Simulation summary

[r2SCAN meta-GGA] VPt3 in Pm-3m, Al dopant on a vanadium site (Al_{V}), 1 out of 8: a-axis lattice constant = 3.899 angstrom, average bond length at the dopant site (12 nearest neighbors) = 2.766 angstrom, ΔV_atom/V_atom = -0.152 %